{"compound": "SnGeSi", "space_group": "Pmm2", "system": "-0.75% uniaxial strain along [001]", "method": "GFN1-xTB (tight binding)", "energy relative to the unstrained cell [meV/atom]": 0.178, "uniaxial stress, positive in tension [GPa]": -0.355}